According to r²SCAN on r²SCAN+rVV10 geometries, a surface W atom (bonded to H and 10 W, and to Si of the adsorbate; 0.1 Å above the adsorbate-free surface's top heavy atom; one of 6 alike) beside reacted trisilylamine (split into H8NSi3 (on W) and H (on W)) on bare W(110) slab (surface concentration Γ = 0.88 nm⁻²) (remark: other products may be lower) has a ground-state q_Bader(W) of 0.16 e, a W Bader charge (core-hole state, incl. hole charge) of -0.48 e and a spread of the W 4f7/2 initial-state shifts across like atoms (highest minus lowest) of 0.37 eV.